amorphous InGaZnO4, O atom (of a hydroxyl; neighbours Zn at 2.00 Å (which has 4 O), In at 2.17 Å (5 O); H at 0.970 Å; 0.97 Å from the defect) at interstitial H (charge +1; as a hydroxyl; nearest metals Zn at 2.4 Å, Ga at 2.5 Å, In at 2.8 Å, In at 2.9 Å and Zn at 2.9 Å) by HSE06 ΔSCF on r2SCAN geometries (remark: a learned potential made the glass; includes a lasting rearrangement of the glass; without the cell's charged background, about 0.2 eV higher per unit of positive charge) → O 1s core-level binding energy shift relative to the O average in the defect-free film 1.32 eV